RuAl3 in P42/mnm, No. 136 by r²SCAN+D3(BJ)-ATM -> calculated electronic band gap 0.2 eV
AgBiOTe in Cmme, No. 67, at a pressure of 1.5 GPa by DFT-HSE06 -> calculated electronic band gap 0.8 eV
ZrNb2N3 in P4/nmm, No. 129 by DFT-HSE06 -> calculated electronic band gap 0.0 eV
CrVO4-type InVO4 by BLYP -> calculated electronic band gap 2.6 eV
SnSi5C6 in Pmm2, No. 25 by HISS -> calculated electronic band gap 2.1 eV
Cu2NiSiO4 in P2/m, No. 10 by DFT-PBEsol -> calculated electronic band gap 0.7 eV
Ti2AlN in P63/mmc, -2% uniaxial strain along [1-100] by DFT-HSE06 -> calculated electronic band gap 0.0 eV; vs lab value: unstrained Ti2AlN (MAX phase, P63/mmc): band gap = 0 eV (a metal, no gap)
MoIr5 in P2/m, No. 10 by DFT-HSE06 -> calculated electronic band gap 0.0 eV